With DFT-PBEsol, we obtain for the band of the rock of CH3 bonded to N (mixed with the rock of CH3 bonded to C; the higher in wavenumber of 2 such; one mode per cell) at the reacting site after the step Si-H* + Hf(NEtMe)4 → Si-NEtMe* + HfH(NEtMe)3 on Si(100)-(2×1):H with one H bonded to each Si of every dimer (cell covering 1.2 square nanometres) (remark: the product may have lower forms) a harmonic wavenumber of 1194 cm-1.